Q: What does SevenNet-0 (machine-learned potential) give for HfMgO3 (space group P4mm, tetragonal) (remark: without LO-TO splitting)?
A: The highest-frequency Γ mode without LO–TO splitting is 629 cm⁻¹.

Task: estimate the PET-OMat-S (machine-learned potential) result for Sc2ZnPb (space group P4/mmm) (+4.5% uniaxial strain along [100], other dimensions held) (remark: without LO-TO splitting).
Answer: highest-frequency Γ mode without LO–TO splitting 200 cm⁻¹